First-principles data

AuBiO₂ [R3̄m, rhombohedral] / r2SCAN / Au-site Vzz: -39.4 ×10²¹ V/m² / quadrupole asymmetry parameter for gold: 0.00